First-principles data

- Y₆As₂PTe₃ (space group C2/m): r2SCAN+rVV10 states at the Fermi level 0.35 per eV per atom